CsKZrCl<sub>6</sub> (space group P-31c, No. 163) by r2SCAN+rVV10 shifted to the HSE06 gap => refractive index at long wavelengths 1.65, electronic permittivity 2.72, refractive index at 589 nm 1.68, birefringence at long wavelengths 0.006, birefringence at 589 nm 0.006, Abbe number 29